Simulation summary

ωB97M-V//r²SCAN+rVV10 predicts that CoCp(CO)2 adsorbed on amorphous Al2O3 with 7.2 OH per nm² (non-dissociative adsorption, θ = 0.90 nm⁻²) (remark: not checked against measurements; one small patch, and a learned potential made the glass; the surface is metastable, as it has a lower form) has an adsorption energy (negative if bound) of -0.90 eV. RPBE-D3//r²SCAN+rVV10 predicts that AlMe2Cl adsorbed on bare α-quartz SiO2(0001), closed by siloxane bridges (non-dissociative adsorption, θ = 0.70 nm⁻²) (remark: not checked against measurements; counts from the monomer, though the vapour can be largely dimers) has an adsorption energy (negative if bound) of -0.46 eV. HSE06-D3//r²SCAN+rVV10 predicts that XeF2 adsorbed on fluorinated monoclinic HfO2(001), with 7.6 bridging F per nm² (coverage 0.95 per nm², intact) (remark: not checked against measurements; one of several forms of this termination; the surface is metastable, as it has a lower form; at best metastable, as a reacted form is lower in r2SCAN+rVV10) has an adsorption energy (negative if bound) of -1.00 eV. r²SCAN+rVV10 gives SiBr₄ adsorbed on clean Si(100)-(2×2), primitive cell, buckled dimers (non-dissociative adsorption, θ = 0.85 nm⁻²) (remark: this method missed its lab check; at best metastable, as a reacted form is lower in r2SCAN+rVV10) an adsorption energy (negative if bound) of -0.54 eV.